DFT results

BiSb3Se8 in P1 | MS-PBEl (remark: doubtful: it includes the strain energy of another functional's geometry) | formation energy referenced to the C2/m phases of SbSe2 and BiSe2: 1.130 meV/atom
BiSbSe4 in #2 | r²SCAN+rVV10 (remark: doubtful: it includes the strain energy of another functional's geometry) | formation energy referenced to the C2/m phases of SbSe2 and BiSe2: 0.718 meV/atom